{"compound": "HZO (HfZrO4)", "space_group": "Pc, monoclinic", "system": "complex formed by lanthanum incorporated on the hafnium sublattice and an oxygen-site vacancy, polar orthorhombic phase, Hf and Zr in alternate (001) planes, charge +2, spin 1/2, on the O site with 2 Hf and 1 Zr at a mean 2.11 Å, about C1 symmetry, nucleus: O with 2 Hf at 2.05 to 2.12 Å and 1 Zr at 2.16 Å, 2.68 Å from the atom with the most spin", "method": "hybrid DFT (HSE06)", "remark": "the defect's images may have set the spin's place", "p-projected spin magnetization within the atom's PAW sphere [electrons]": 0.037}
{"compound": "monoclinic HfO2", "space_group": "P21/c", "system": "Al on Hf's site next to S on O's site, charge 0, spin 1/2, on the O site with 3 Hf at a mean 2.08 Å, about C1 symmetry, nucleus: O with 3 Hf at 2.05 to 2.14 Å, 2.67 Å from the atom with the most spin", "method": "hybrid DFT (HSE06)", "remark": "this charge is never the stable one", "p-projected spin magnetization within the atom's PAW sphere [electrons]": 0.035}
{"compound": "α-Al2O3", "space_group": "R-3c", "system": "Ga on Al's site next to La on Al's site, charge +1, spin 1/2, about C1 symmetry, nucleus: O with 2 Al at 1.89 to 1.94 Å, 1 Ga at 1.94 Å, 1 O at 2.13 Å and 1 La at 2.22 Å, 2.13 Å from the atom with the most spin", "method": "hybrid DFT (HSE06)", "p-projected spin magnetization within the atom's PAW sphere [electrons]": 0.275}
{"compound": "β-Ga2O3", "space_group": "C2/m", "system": "Al on Ga's site next to Mg on Ga's site, charge 0, spin 1/2, on the Ga site with 6 O at a mean 2.00 Å and the Ga site with 6 O at a mean 2.00 Å, about C1 symmetry, nucleus: O with 3 Ga at 1.84 to 1.96 Å, 3.05 Å from the atom with the most spin", "method": "hybrid DFT (HSE06)", "p-projected spin magnetization within the atom's PAW sphere [electrons]": 0.018}
{"compound": "monoclinic zirconia", "system": "complex formed by germanium incorporated on the zirconium sublattice and the fluorine interstitial, charge 0, spin 1/2, about C1 symmetry, nucleus: O with 3 Zr at 2.06 to 2.14 Å, 2.49 Å from the atom with the most spin", "method": "hybrid DFT (HSE06)", "remark": "a lower, rearranged state exists", "p-projected spin magnetization within the atom's PAW sphere [electrons]": 0.030}